Calculated properties

Calculations on Pd4PtFe5(101) in #123 (10.6 Å thin film) with HISS yield a calculated bandgap of 0.00 eV.